First-principles data

At the r2SCAN ΔSCF on HSE06 geometries level, a Si atom (bonded to 1 O at 1.64 Å and 3 Si at 2.33 to 2.35 Å; 3.0 Å from the defect's centre; 2.4 Å into the Si from the interface) at a regular Si-Si bond with added H (charge -1; 0.5 Å into the Si from the interface) in a stack of structural model 3 of SiO2 on (001)-oriented Si (remark: atoms' shifts narrowly missed their lab check; one small model of the interface; the passivant doesn't stay bonded at the defect; the named bond stays whole, and another breaks; the frozen core made Si's shifts 12% too large in test molecules) shows a Si 2p core-level shift (CLS) referenced to the same atom in the defect-free cell of -0.32 eV.